First-principles data

SiH2Cl adsorbed on Si-terminated CoSi2(111) precovered with 1.3 iPr-amd per nm², 1.49 nm² cell, iPr-amd: N,N'-diisopropylacetamidinate | rev-vdW-DF2 | shortest bond from adsorbate Si to surface Co: 2.29 Å | shortest bond from adsorbate Si to surface Si: 2.72 Å | Si-H bond length within the adsorbate: 1.50 Å | Si-Cl bond length within the adsorbate: 2.17 Å
SiH$_{2}$Cl on the Co/Si-terminated (100) surface of CoSi at an initial CO coverage of 3.4 nm⁻², surface cell area 1.17 nm² | rev-vdW-DF2 | shortest bond from adsorbate Si to surface Co: 2.26 Å | shortest bond from adsorbate Si to surface Si: 2.69 Å | shortest bond from adsorbate H to surface Co: 1.58 Å | shortest bond from adsorbate Cl to surface Co: 2.48 Å | longest Si-H bond length within the adsorbate: 1.77 Å | Si-Cl bond length within the adsorbate: 2.23 Å